Relaxed structures from a DFT study of interstitial Cu at the P core of the 90° Shockley partial in InP (F-43m)

They can include metastable forms and reference structures, such as a clean host or a free molecule. Learned potentials proposed many of the starting structures, and made any amorphous part.

The defect in the dipole's cell (CuIn288P288, charge +1), relaxed in r2SCAN:
577
Lattice="20.4103 -20.5032 0.021 22.9027 20.5032 -0.0398 0 0 16.707" pbc="T T T"
P 11.422 -10.661 0.026
P 21.136 -7.265 0.002
P 28.302 -7.27 0.001
In 8.955 -6.352 0.02
In 23.546 -6.404 0
In 30.701 -6.439 0.023
P 30.781 -3.87 0.01
P 37.693 -3.933 0
P 8.853 -3.802 0.015
P 23.694 -3.842 -0.004
In 3.963 -2.973 0.006
In 18.931 -2.987 -0.003
P 19.365 -0.453 -0.009
In 1.106 0.429 0.002
In 8.183 0.409 0.034
P 36.876 2.935 -0.007
P 22.071 2.988 -0.011
In 17.375 3.898 -0.005
In 24.484 3.857 -0.008
P 17.439 6.442 0.005
P 24.61 6.416 -0.016
In 19.826 7.282 0
In 27.012 7.295 0.017
In 34.328 7.263 0.002
P 12.647 9.787 -0.014
P 19.84 9.832 0.004
P 27.059 9.843 -0.014
In 15.04 10.621 0.032
In 22.23 10.698 -0.006
In 29.475 10.712 0.024
P 22.182 13.253 -0.014
P 29.441 13.265 -0.012
In 17.389 14.022 -0.003
In 24.582 14.114 -0.017
In 19.637 17.492 -0.031
P 3.53 -0.438 0.066
In 31.868 3.757 0.122
P 31.91 6.342 0.083
P 15.005 13.17 0.088
In 14.544 0.593 0.195
In 33.184 -3.097 0.289
P 33.933 -0.623 0.905
In 12.055 0.597 1.462
P 36.005 -0.631 1.744
P 12.756 -3.714 1.928
In 12.678 -6.29 2.03
P 30.053 -0.504 2.008
In 25.386 0.438 1.992
In 40.846 0.449 2.039
P 11.424 3.039 2.012
In 6.754 3.896 2.03
In 13.786 3.94 2.046
In 9.063 7.278 2.028
P 22.838 20.059 2.046
P 17.621 -17.506 2.089
In 20.034 -16.647 2.093
P 19.909 -14.094 2.089
P 27.08 -14.061 2.066
In 15.039 -13.262 2.099
In 22.318 -13.242 2.089
P 15.039 -10.684 2.093
P 22.284 -10.685 2.087
P 29.447 -10.683 2.076
In 31.857 -9.905 2.087
In 10.222 -9.75 2.119
In 17.469 -9.821 2.094
In 24.684 -9.825 2.087
P 31.844 -7.366 2.092
P 17.519 -7.256 2.099
P 24.719 -7.269 2.086
P 10.234 -7.169 2.103
In 19.946 -6.405 2.092
In 27.119 -6.429 2.085
P 27.226 -3.869 2.076
P 5.221 -3.808 2.107
P 20.099 -3.845 2.096
In 36.515 -3.145 2.103
In 22.523 -2.972 2.08
In 29.622 -3.048 2.095
In 7.646 -2.907 2.141
In 15.283 -2.925 2.058
P 15.907 -0.439 2.116
P 22.948 -0.43 2.058
In 4.781 0.434 2.131
In 18.28 0.424 2.107
P 4.389 2.978 2.07
P 18.508 2.982 2.082
P 25.709 2.988 2.064
In 35.549 3.72 2.081
In 28.158 3.817 2.076
In 20.898 3.852 2.084
P 35.516 6.318 2.073
P 21.013 6.409 2.083
P 28.25 6.389 2.075
P 13.84 6.474 2.082
In 16.244 7.26 2.095
In 23.41 7.28 2.083
P 16.245 9.806 2.116
P 23.439 9.838 2.081
P 30.711 9.828 2.099
In 18.633 10.66 2.095
In 25.844 10.703 2.085
P 18.584 13.212 2.095
P 25.813 13.262 2.071
In 20.968 14.086 2.077
In 28.226 14.14 2.08
P 20.837 16.642 2.058
In 23.223 17.514 2.05
In 34.224 -6.547 2.222
In 30.677 7.252 2.151
P 7.235 -0.372 2.252
P 33.037 2.878 2.258
P 34.167 -4.007 2.41
In 32.355 0.406 2.654
P 12.32 -0.415 3.854
In 28.829 0.422 4.038
In 37.087 0.424 3.992
In 11.648 -2.878 4.087
P 26.447 -0.443 4.13
P 39.564 -0.438 4.056
P 14.924 2.973 4.119
P 36.849 2.969 4.15
P 7.874 3.106 4.141
In 39.291 3.839 4.13
In 10.265 3.938 4.111
P 10.254 6.48 4.118
P 24.437 16.65 4.142
In 19.637 17.525 4.134
P 21.225 -17.517 4.18
In 23.627 -16.66 4.183
P 16.28 -14.105 4.179
P 23.503 -14.106 4.178
In 25.899 -13.253 4.171
In 18.702 -13.246 4.178
P 11.425 -10.675 4.194
P 18.678 -10.687 4.177
P 25.852 -10.701 4.174
In 28.249 -9.878 4.169
In 13.841 -9.76 4.171
In 21.093 -9.832 4.176
P 21.14 -7.273 4.174
P 28.247 -7.335 4.174
P 13.863 -7.179 4.151
In 30.659 -6.601 4.187
In 16.316 -6.362 4.182
In 23.545 -6.406 4.171
In 9.033 -6.225 4.193
P 30.642 -4.075 4.166
P 37.703 -3.906 4.205
P 16.433 -3.8 4.189
P 23.686 -3.849 4.166
P 9.067 -3.624 4.198
In 3.936 -2.982 4.184
In 18.9 -2.966 4.178
In 26.09 -2.992 4.161
P 3.535 -0.443 4.174
P 19.364 -0.434 4.234
In 1.132 0.437 4.151
In 14.717 0.401 4.192
In 21.792 0.433 4.176
P 29.357 2.946 4.184
P 22.088 2.985 4.165
In 17.311 3.829 4.162
In 24.501 3.852 4.155
P 31.886 6.35 4.245
P 17.414 6.388 4.18
P 24.621 6.416 4.165
In 19.808 7.248 4.172
In 34.317 7.244 4.162
In 12.651 7.285 4.168
In 27.033 7.283 4.167
P 12.64 9.825 4.174
P 19.829 9.803 4.177
P 27.084 9.85 4.165
In 15.048 10.61 4.211
In 22.221 10.677 4.17
In 29.502 10.746 4.174
P 22.174 13.233 4.163
P 29.511 13.323 4.159
In 17.391 14.041 4.188
In 24.574 14.096 4.157
In 31.849 3.768 4.336
P 15.026 13.15 4.264
In 8.36 0.59 4.38
In 32.928 -3.134 4.489
P 32.254 -0.642 5.129
In 10.845 0.59 5.651
P 30.174 -0.638 5.947
P 36.124 -0.505 6.137
In 40.818 0.433 6.147
In 29.582 -3.135 6.238
In 25.358 0.452 6.245
P 11.431 3.038 6.174
In 20.888 3.838 6.248
In 28.125 3.848 6.244
In 13.82 3.856 6.221
P 13.834 6.412 6.237
P 35.565 6.403 6.247
In 9.064 7.273 6.22
In 25.84 10.688 6.247
P 25.803 13.245 6.243
In 20.969 14.094 6.247
In 28.214 14.118 6.236
P 20.833 16.653 6.225
In 23.22 17.526 6.225
P 22.847 20.074 6.193
P 17.598 -17.518 6.262
In 20.018 -16.66 6.267
P 19.9 -14.104 6.271
P 27.079 -14.067 6.273
In 22.311 -13.252 6.269
In 15.081 -13.218 6.265
P 15.056 -10.653 6.254
P 22.276 -10.694 6.267
P 29.448 -10.683 6.26
In 31.851 -9.883 6.288
In 10.224 -9.754 6.276
In 17.485 -9.811 6.263
In 24.675 -9.833 6.259
P 17.532 -7.254 6.255
P 24.705 -7.279 6.263
P 31.844 -7.342 6.299
P 10.234 -7.172 6.277
In 27.107 -6.457 6.264
In 19.956 -6.404 6.261
In 12.677 -6.292 6.262
P 27.19 -3.902 6.261
P 5.201 -3.836 6.261
P 20.106 -3.849 6.254
P 12.744 -3.711 6.269
In 36.506 -3.054 6.276
In 22.528 -2.981 6.257
In 7.614 -2.913 6.263
In 15.252 -2.909 6.299
P 6.99 -0.429 6.314
P 22.955 -0.441 6.262
In 4.621 0.428 6.297
In 18.121 0.43 6.307
P 4.379 2.984 6.257
P 18.485 2.976 6.255
P 25.69 3 6.254
In 35.64 3.842 6.278
In 6.755 3.887 6.256
P 21.006 6.399 6.26
P 28.239 6.412 6.271
In 16.228 7.242 6.267
In 23.406 7.267 6.252
In 30.665 7.279 6.291
P 16.241 9.792 6.296
P 23.435 9.826 6.257
P 30.706 9.848 6.267
In 18.631 10.646 6.264
P 18.592 13.197 6.266
In 34.235 -6.537 6.367
P 15.661 -0.374 6.416
P 33.219 2.936 6.432
P 34.191 -3.991 6.485
In 33.846 0.456 6.821
P 10.573 -0.432 8.028
In 29.128 0.417 8.187
In 37.36 0.4 8.171
In 25.893 -13.204 8.346
P 25.871 -10.655 8.349
In 13.853 -9.791 8.349
In 28.276 -9.826 8.346
P 13.897 -7.225 8.326
In 16.34 -6.392 8.349
P 16.486 -3.84 8.345
P 23.693 -3.842 8.349
In 18.931 -2.987 8.349
In 26.1 -2.971 8.342
In 11.274 -2.896 8.258
P 19.365 -0.453 8.344
P 39.745 -0.455 8.28
P 26.643 -0.44 8.259
In 21.766 0.437 8.328
P 36.876 2.935 8.346
P 7.931 2.983 8.322
P 22.072 2.988 8.342
P 29.394 2.964 8.305
P 15.001 3.105 8.334
In 10.292 3.893 8.274
In 17.375 3.898 8.347
In 24.485 3.857 8.337
In 39.293 3.853 8.325
P 10.253 6.44 8.3
In 12.655 7.245 8.324
In 19.825 7.282 8.344
In 27.008 7.297 8.336
In 34.332 7.264 8.334
P 12.647 9.787 8.339
In 22.23 10.698 8.34
In 29.474 10.715 8.342
P 22.182 13.253 8.337
P 29.441 13.267 8.335
In 17.389 14.022 8.349
In 24.582 14.114 8.327
P 24.454 16.667 8.313
In 19.637 17.492 8.322
P 21.215 -17.521 8.357
In 23.614 -16.658 8.361
P 16.276 -14.091 8.363
P 23.508 -14.099 8.357
In 18.701 -13.237 8.362
P 11.423 -10.66 8.37
P 18.674 -10.677 8.357
In 21.091 -9.825 8.355
P 21.136 -7.264 8.355
P 28.302 -7.27 8.354
In 8.956 -6.351 8.364
In 23.546 -6.404 8.353
In 30.701 -6.44 8.376
P 30.781 -3.871 8.361
P 37.692 -3.933 8.353
P 8.853 -3.801 8.367
In 3.963 -2.973 8.359
P 3.53 -0.438 8.419
In 1.106 0.429 8.355
In 8.183 0.41 8.387
P 31.912 6.34 8.351
P 17.439 6.442 8.356
P 24.607 6.416 8.356
P 19.84 9.832 8.356
P 27.059 9.846 8.354
In 15.04 10.621 8.384
P 15.005 13.171 8.441
In 14.544 0.593 8.547
In 31.869 3.755 8.47
In 33.184 -3.096 8.641
P 33.934 -0.623 9.253
In 12.055 0.597 9.815
P 36.005 -0.632 10.097
P 12.757 -3.711 10.28
In 25.384 0.428 10.341
P 17.622 -17.507 10.442
In 20.035 -16.648 10.447
P 19.91 -14.095 10.446
P 27.081 -14.061 10.419
In 22.319 -13.242 10.444
P 15.035 -10.685 10.446
P 22.284 -10.686 10.441
P 29.447 -10.683 10.43
In 31.857 -9.906 10.441
In 17.467 -9.823 10.448
In 24.684 -9.826 10.441
P 31.844 -7.366 10.446
P 24.719 -7.27 10.439
In 19.945 -6.407 10.445
In 27.119 -6.431 10.438
In 12.682 -6.285 10.381
P 27.225 -3.87 10.429
P 20.098 -3.846 10.449
In 29.621 -3.053 10.447
In 22.522 -2.974 10.432
In 15.284 -2.924 10.411
P 30.051 -0.508 10.358
P 22.945 -0.432 10.41
In 40.847 0.448 10.393
P 4.389 2.978 10.423
P 11.424 3.039 10.366
P 18.506 2.981 10.435
P 25.703 2.981 10.414
In 35.549 3.714 10.434
In 28.155 3.784 10.412
In 6.754 3.896 10.384
In 13.786 3.94 10.399
In 20.895 3.85 10.434
P 35.498 6.315 10.42
P 20.995 6.408 10.436
P 13.839 6.474 10.434
In 9.064 7.278 10.382
In 16.243 7.26 10.445
In 23.382 7.288 10.425
In 30.744 7.321 10.369
P 23.431 9.844 10.435
P 30.715 9.869 10.438
In 18.631 10.661 10.445
In 25.829 10.724 10.427
P 18.584 13.213 10.447
P 25.809 13.276 10.423
In 20.967 14.087 10.428
In 28.227 14.138 10.43
P 20.837 16.642 10.411
In 23.222 17.515 10.402
P 22.839 20.059 10.399
In 15.032 -13.263 10.453
In 10.236 -9.731 10.457
P 17.517 -7.257 10.452
P 10.236 -7.156 10.453
P 5.223 -3.809 10.46
In 36.515 -3.146 10.456
In 7.647 -2.906 10.493
P 15.907 -0.439 10.469
In 4.782 0.434 10.484
In 18.279 0.424 10.459
P 28.262 6.376 10.466
P 16.244 9.806 10.468
In 34.224 -6.547 10.575
P 7.235 -0.372 10.606
P 33.037 2.872 10.607
P 34.167 -4.007 10.762
In 32.355 0.397 11.004
P 12.319 -0.415 12.207
In 37.086 0.421 12.345
In 11.648 -2.878 12.441
P 39.564 -0.439 12.41
In 28.827 0.402 12.392
P 21.226 -17.518 12.534
In 23.627 -16.66 12.536
P 16.272 -14.106 12.533
P 23.504 -14.107 12.532
In 25.9 -13.254 12.525
In 18.698 -13.247 12.532
P 11.413 -10.659 12.547
P 18.675 -10.688 12.53
P 25.852 -10.702 12.527
In 28.249 -9.878 12.522
In 13.844 -9.759 12.525
In 21.091 -9.833 12.529
P 21.138 -7.275 12.528
P 28.247 -7.335 12.528
P 13.861 -7.178 12.504
In 30.659 -6.602 12.541
In 16.315 -6.363 12.536
In 23.543 -6.409 12.525
In 9.033 -6.224 12.547
P 30.642 -4.076 12.52
P 23.684 -3.852 12.52
P 16.432 -3.801 12.543
In 3.937 -2.983 12.538
In 18.899 -2.968 12.531
In 26.088 -2.999 12.515
P 3.536 -0.444 12.528
P 26.441 -0.449 12.483
In 1.133 0.435 12.504
In 14.716 0.401 12.546
In 21.789 0.428 12.53
P 29.356 2.934 12.539
P 14.922 2.973 12.472
P 22.081 2.982 12.518
P 36.849 2.967 12.503
P 7.874 3.106 12.494
In 17.309 3.829 12.516
In 24.497 3.83 12.508
In 39.291 3.838 12.484
In 10.265 3.938 12.464
Cu 29.46 6.262 12.525
P 17.405 6.388 12.533
P 24.565 6.4 12.518
P 10.255 6.48 12.472
In 19.796 7.25 12.526
In 12.652 7.285 12.522
In 26.908 7.35 12.518
In 34.33 7.271 12.507
P 12.64 9.825 12.527
P 19.824 9.805 12.53
P 27.068 9.888 12.518
In 22.213 10.683 12.524
In 29.502 10.743 12.531
P 22.172 13.238 12.517
P 29.51 13.319 12.512
In 17.392 14.04 12.542
In 24.569 14.104 12.511
P 24.436 16.656 12.495
In 19.637 17.524 12.487
P 37.704 -3.907 12.558
P 9.067 -3.623 12.552
P 19.361 -0.436 12.588
P 31.838 6.329 12.611
In 15.048 10.609 12.565
P 15.026 13.15 12.618
In 8.36 0.589 12.734
In 31.864 3.725 12.702
In 32.928 -3.137 12.842
P 32.254 -0.644 13.482
In 10.845 0.59 14.005
P 30.176 -0.64 14.304
P 36.126 -0.507 14.491
In 40.818 0.432 14.501
P 11.43 3.038 14.528
P 22.847 20.075 14.547
P 17.598 -17.518 14.616
In 20.019 -16.661 14.62
P 19.899 -14.105 14.622
P 27.08 -14.067 14.627
In 22.31 -13.252 14.621
In 15.068 -13.221 14.617
P 15.051 -10.656 14.609
P 22.275 -10.694 14.62
P 29.448 -10.683 14.614
In 31.852 -9.884 14.642
In 17.482 -9.814 14.617
In 24.675 -9.834 14.612
In 10.234 -9.739 14.645
P 17.529 -7.256 14.61
P 24.705 -7.279 14.616
P 10.236 -7.163 14.634
In 27.107 -6.458 14.618
In 19.954 -6.406 14.615
In 12.68 -6.288 14.618
P 20.104 -3.851 14.608
P 27.19 -3.903 14.616
P 5.202 -3.838 14.616
P 12.745 -3.709 14.623
In 29.583 -3.137 14.593
In 36.507 -3.057 14.63
In 22.526 -2.984 14.611
In 7.614 -2.913 14.618
P 22.951 -0.443 14.616
In 25.355 0.442 14.602
P 4.38 2.984 14.611
P 18.483 2.976 14.609
P 25.681 2.992 14.61
In 20.885 3.836 14.604
In 28.117 3.814 14.613
In 35.642 3.838 14.631
In 6.755 3.887 14.61
In 13.82 3.855 14.576
P 13.834 6.412 14.592
P 20.99 6.398 14.614
P 28.254 6.399 14.582
P 35.54 6.402 14.601
In 16.227 7.242 14.624
In 9.065 7.273 14.574
In 23.381 7.274 14.617
P 23.428 9.831 14.61
P 30.709 9.877 14.635
In 18.63 10.646 14.62
In 25.826 10.707 14.613
P 18.592 13.198 14.62
P 25.8 13.258 14.598
In 20.968 14.095 14.603
In 28.216 14.116 14.595
P 20.833 16.654 14.58
In 23.22 17.526 14.582
P 31.844 -7.342 14.653
In 34.235 -6.537 14.722
In 15.252 -2.909 14.654
P 6.99 -0.429 14.668
In 4.622 0.428 14.651
In 18.12 0.43 14.661
P 16.24 9.792 14.651
P 34.191 -3.991 14.84
P 15.661 -0.374 14.77
P 33.224 2.927 14.798
In 30.73 7.332 14.768
In 33.847 0.445 15.179
P 10.573 -0.433 16.382
In 29.128 0.419 16.547
In 37.361 0.4 16.525
In 11.274 -2.897 16.614
P 39.745 -0.454 16.634
P 26.643 -0.44 16.616
In 10.292 3.893 16.628
P 21.215 -17.521 16.71
In 23.614 -16.658 16.714
P 16.273 -14.091 16.71
P 23.508 -14.099 16.709
In 18.699 -13.237 16.711
In 25.893 -13.204 16.699
P 18.673 -10.677 16.71
P 25.871 -10.655 16.702
In 13.852 -9.792 16.707
In 21.09 -9.825 16.708
In 28.276 -9.826 16.699
P 13.897 -7.225 16.682
In 16.339 -6.392 16.704
P 16.486 -3.84 16.699
In 26.1 -2.97 16.697
In 21.766 0.437 16.684
P 7.931 2.983 16.676
P 29.393 2.965 16.673
P 15.001 3.105 16.688
In 39.293 3.853 16.678
P 10.253 6.439 16.655
In 12.655 7.245 16.68
P 24.454 16.667 16.669
